Calculated properties

## BSG (Si30B8O72, B:Si = 4:15), reaction Si-O + H2O → Si-OH + H-O of one molecule with one Si-O bond, at one 1.63 Å bond picked as typical, with the attacked Si bonded to 4 O, and the leaving O to 2 Si at an angle of 124° to the bond
r2SCAN+rVV10 results
remark: this method missed its lab check on reaction energies; the glass is a bond-switching model
free energy of reaction (each gas at 1 bar, 25 °C): 0.77 eV
free energy of reaction (each gas at 1 bar, 400 °C): 1.34 eV
free energy of reaction (each gas at 1 bar, 900 °C): 2.05 eV

## a single Ni adatom on Al(111)
transition-state theory on RPBE with r2SCAN+rVV10's prefactor results
remark: the same calculation in r2SCAN+rVV10 missed its lab check on barriers; only a scale, as the barrier is under 3 kT
rate per path of hopping in the easiest direction (25 °C): 2.3e+11 s⁻¹
rate per path of hopping in the easiest direction (100 °C): 3.9e+11 s⁻¹
rate per path of hopping in the easiest direction (250 °C): 7e+11 s⁻¹
rate per path of hopping in the easiest direction (400 °C): 9.6e+11 s⁻¹

## baddeleyite (ZrO2), Te_O, on the O site with 4 Zr neighbours at a mean 2.21 Å, net spin 1 μB at charge +3 and 0 μB at charge +2, in a metastable form at charge +2
HSE06 hybrid DFT results
remark: it has rearranged away from the named sites; one charge is never the lowest (negative U); from an extrapolated curve; such barriers missed their lab check, and real ones can be far lower
classical capture barrier from the configuration-coordinate curves (electron capture at charge +3): 0.52 eV

## gaseous Mg(SiH3)2, name: bis(silyl)magnesium
ωB97M-V//ωB97X-D3(BJ) results
remark: not checked against measurements
vertical ionization energy: 8.48 eV
adiabatic ionization energy: 7.97 eV
vertical electron affinity: 0.02 eV
adiabatic electron affinity: 0.71 eV
anion vertical detachment energy: 1.31 eV

## adsorbed CH3N(CH)CH2CH2N(CH2)CH3 on Al/Co-terminated CoAl(110)
rev-vdW-DF2 results
remark: some starts fell apart, so it may be short-lived
C-C bond length within the adsorbate: 1.52 Å
C-H bond length within the adsorbate: 1.19 Å

## SiO2 on the polar faces of 4H-SiC (model 3), added F atom (bonded to 1 C at 1.43 Å; 0.7 Å into the amorphous SiO2 from the interface at the C face (000-1) of 4H-SiC) at a C dangling bond (backed by three Si) with added F (charge 0; at the interface at the C face (000-1) of 4H-SiC) in a stack
PBEsol ΔSCF on HSE06 geometries results
remark: atoms' shifts narrowly missed their lab check; one small model of the interface
core-level F 1s binding energy (from the valence band maximum of 4H-SiC, calibrated to one measured line): 684.76 eV

## Cu(110) surface carrying 8.4 adsorbed oxygen atoms per nm², with no termination before adsorption, 0.72 nm² cell
r2SCAN+rVV10 results
remark: a rebuilt layer, which a real surface needn't reach; this method missed its lab check on level shifts
work function: 4.82 eV
change in work function from the unmodified surface: 0.28 eV

## MgO, Cu hopping between interstitial positions, path: the lowest for long-range travel, charge +1
r2SCAN meta-GGA results
remark: not checked against measurements
migration barrier: 0.20 eV
migration volume (positive if pressure raises the barrier): 1.2 Å³
slope of the migration barrier with tensile biaxial strain in the (001) plane (minimum over orientations): -227 meV/%
slope of the migration barrier with tensile biaxial strain in the (001) plane (maximum over orientations): 88 meV/%
slope of the migration barrier with tensile strain under uniaxial stress along [110] (minimum over orientations): -156 meV/%
slope of the migration barrier with tensile strain under uniaxial stress along [110] (maximum over orientations): 42 meV/%

## WSi2 (I4/mmm, tetragonal), free-standing 0.44 nm diameter [001] nanowire, 9 atoms per repeat, as W3Si6
PBEsol on rescaled r2SCAN geometries results
remark: partly reconstructed from the ideal cut
largest atomic magnetic moment: 0.36 μB
lowest atomic magnetic moment (negative if opposed to the largest): -0.01 μB
net sum of the atomic magnetic moments (per 9-atom cell): 0.63 μB

## Cl on O's site in amorphous In-Ga-Zn oxide (In:Ga:Zn = 1:2:1), at an O site originally bonded to Ga at 1.84 Å, Zn at 1.88 Å, Ga at 1.88 Å
r2SCAN meta-GGA results
remark: a learned potential made the glass; not checked against measurements; one site in one model; may include the glass's own relaxation; in a larger cell the conduction band may take its electrons; the ion has left its site, so it's more like an interstitial near a neutral vacancy; includes a lasting rearrangement of the glass
transition level below conduction band (+1/-1): -1.03 eV

## reaction Me-amd* → CH3NC(CH3)NCH2* + H* on Al/Ir-terminated IrAl(110), Me-amd: N,N'-dimethylacetamidinate
RPBE//rev-vdW-DF2 results
activation barrier from the adsorbed reactant: 0.83 eV

## gas-phase reaction ZrF3(OH) → ZrF3 + OH
a collision-limit estimate on ωB97M-V//PBE0-D3(BJ) results
remark: not checked against measurements
log10 of an upper bound on the high-pressure rate constant in s⁻¹ (200 °C): -42.0
log10 of an upper bound on the high-pressure rate constant in s⁻¹ (300 °C): -31.7
log10 of an upper bound on the high-pressure rate constant in s⁻¹ (400 °C): -24.5